Simulation summary

[GW (G₀W₀@PBE)] ScAlN2 (space group R3m): calculated Eg^dir = 4.341 eV